Calculated properties

Formula  System  Theory  Remark  Result
free-standing SnO2(110) thin film (rutile, P42/mnm, 6 cation layers)  2×1 in-plane supercell, bare slab, 2 In replacing Sn plus 1 O vacancy in a 43 Å² cell, dopants in the film's middle layers  PBEsol on r²SCAN+rVV10 geometries  not checked against measurements  solution energy (taking up bixbyite In2O3 and giving off rutile SnO2) 1.114 eV per In; magnitude of the doping-induced change in the vacuum-level step 0.01 eV
freestanding HfO2 membrane with (101) faces and 6 cation layers, derived from the tetragonal P42/nmc polymorph  indices based on a 3.6 × 3.6 × 5.2 Å unit cell, no adsorbates, 2 In_Hf + 1 V_O per 45 Å² cell, dopants at the slab center  PBEsol on r²SCAN+rVV10 geometries  not checked against measurements; the doped film is only metastable; includes a rearrangement of a face  In solution energy with bixbyite In2O3 as the In source and monoclinic HfO2 as the sink 0.545 eV per In; magnitude of the doping-induced change in the vacuum-level step 0.23 eV